Computed values

A (11-20)-oriented surface of SnGe2Se3 (space group P3m1) (6.0 Å film) was studied in DFT (PBE) (remark: doubtful: it includes the strain energy of another functional's geometry), where its surface energy equals 0.30 J/m². A (11-20)-oriented surface of TaPbSe2 (space group P-6m2) (10.2 Å film) was studied in SevenNet-0 (machine-learned potential), where its surface energy equals 0.53 J/m². Within DFT (PBEsol), a neutral missing silicon atom in β-yttrium pyrosilicate (space group C2/m) (33-atom cell) is found to have a mean outward shift of the defect site's first shell of neighbours of -0.261 Å and a largest shift of a host atom of 1.616 Å. Ge substituting for As (site 1 of 2) in Na2LiGaAs2 (space group Cmce) (1 in 8) was studied in DFT (PBE) (remark: doubtful: the moment doesn't fit the electron count, so bands are partly filled on this k-mesh), where its net spin moment of the cell equals 0.685 μB and its largest spin moment on one atom equals 0.071 μB. Within DFT (PBEsol), Mn substituting for Fe in full-Heusler TaFe2Al (space group Fm-3m) (1 in 16) is found to have a calculated gap between filled and empty levels of 0.000 eV. AuAg3 (space group R-3m) was studied in DFT (PBEsol), where its lattice constant a equals 2.873 Å, its lattice constant c equals 28.04 Å, its density equals 12.94 g/cm³, its mean distance to the nearest neighbour equals 2.858 Å and its shortest distance between two atoms equals 2.853 Å. A film, in (001) orientation, of ZrO2 (zirconium dioxide) (about 8 Å thick, with Ge for the outermost Zr) was studied in HSE06@PBE, where its electron affinity equals 3.89 eV. A neutral missing hydrogen atom in NiH (nickel hydride) (space group Fm-3m) (32-atom cell, H-rich) was studied in r2SCAN+rVV10 (remark: doubtful: it includes the strain energy of another functional's geometry), where its defect formation energy equals 0.24 eV. Nb2CAs MAX phase was studied in DFT (PBE), where its density of states within about 0.4 eV of the Fermi level equals 0.345 states/eV per atom. HfZr2CN2 (space group Cmcm) was studied in PET-MAD-S 1.6 (machine-learned potential), where its bulk modulus equals 206 GPa. A sheet of Sn2SSe3 (space group Pc) (2 layers) was studied in HSE06@PBE (remark: doubtful), where its electron affinity equals 4.95 eV. A (110)-oriented surface of Na2PS3 (space group C2/m) (16.7 Å film) was studied in DFT (PBE) (remark: doubtful: it includes the strain energy of another functional's geometry), where its surface energy equals 0.15 J/m². Within WC, Y2O3 (yttria) (space group R-3c) is found to have a calculated widest gap near the Fermi level of 4.433 eV and a calculated gap between filled and empty levels of 4.433 eV. As measured, Y2O3 (Ia-3) has a band gap of 5.6 eV (approximate value). CoAl2 (space group I4/mmm) was studied in PET-OMat-S (machine-learned potential), where its lowest optical phonon at the zone centre (negative if imaginary) equals 218.6 cm⁻¹. Within vdW-DF-C09, a neutral P-on-As antisite (next to 1 Al and 3 Ga) in GaAl4P3As2 (space group Cm) (30-atom cell, from the pure elements) (remark: doubtful: it includes the strain energy of another functional's geometry) is found to have a defect formation energy of -0.23 eV. Within vdW-DF-C09, Al7InP3As2Sb3 (space group Pm) is found to have a hole mass (harmonic mean over directions) of 0.230 m_e. A (100)-oriented surface of tetragonal germania (11.1 Å film) was studied in HSE03, where its electron affinity equals 5.92 eV. Within RPBE, a (100)-oriented surface of Hf2CSi (space group Pmn21) (9.6 Å film) is found to have a density of states within about 0.2 eV of the Fermi level of 0.381 states/eV per atom. Within DFT (PBE), a (110)-oriented surface of nantokite (copper(I) chloride) (5.8 Å film) (remark: doubtful: the cells may differ in a second way, such as a distortion that only some of them made, so their differences needn't come from the stated change) is found to have an electron affinity of 3.81 eV. Within DFT (PBEsol), a (100)-oriented surface of Hf2CN (space group C2/m) (9.7 Å film) is found to have a density of states within about 0.2 eV of the Fermi level of 0.370 states/eV per atom. Within r2SCAN+rVV10, the (010) surface of Co4HfZrSi4 (space group C2/m) (3.7 Å film) is found to have a density of states within about 0.2 eV of the Fermi level of 0.763 states/eV per atom. A (10-10)-oriented surface of TiMoC2 (space group R-3m) (3.5 Å film) was studied in SevenNet-0 (machine-learned potential), where its surface energy equals 2.35 J/m². Within r2SCAN+D3(BJ), Al2B2PN3 (space group Fmm2) is found to have a mean electron mass of 0.32 electron masses. Within PBE0, In5P4As (space group Cm) is found to have a calculated widest gap near the Fermi level of 1.483 eV and a calculated gap between filled and empty levels of 1.483 eV.